[r2SCAN meta-GGA] cubic Ta in Im-3m, cubic, under (112)[11-1] shear, all other stress components relaxed: shear-induced dilatation at 28% shear strain = 2.5 %, shear-induced dilatation at 31.5% shear strain = 3.0 %, shear-induced dilatation at 35% shear strain = 3.6 %, shear-induced dilatation at 38.5% shear strain = 4.3 %, shear-induced dilatation at 42% shear strain = 4.9 %, shear-induced dilatation at 45.5% shear strain = 5.5 %
[rev-vdW-DF2] S substituting for one Co atom at a depth of 0.1 Å in Co/Si-terminated CoSi(100), S displaced from the lattice site after relaxation (remark: this method missed its lab check on pure metals; the clean slab may be magnetic; metastable, as the impurity lies lower away from the site): reaction energy for replacing one Co with S, consuming H2S(g) and forming H2(g) and ferromagnetic Co(s) = -0.30 eV